β-FeB was studied in revTPSS, where its calculated band gap equals 0.00 eV. Experimentally, FeB (Pnma) has a band gap of 0 eV (a metal, no gap).
Sr3CaPtO6 (space group R-3c) was studied in HSE06@PBE, where its calculated band gap equals 3.99 eV.
Within HSE06@PBE, ordered Ga0.5Al0.5As (space group Cc) is found to have a calculated band gap of 1.68 eV.
Within HSE06@PBE, Zn2STe (space group P3m1) is found to have a calculated band gap of 1.11 eV. When ZnS0.5Te0.5 (alloy) is measured, the band gap is 2.36 eV.